Computed values

Calculations on rhombohedral ordered Cd₀.₆Zn₀.₄Te (R3m, rhombohedral) (ε_[11-20] = +1.5%, uniaxial) with r2SCAN meta-GGA yield a frequency of the lowest Γ-point optical mode (negative values denote imaginary frequencies) of 22.34 cm⁻¹.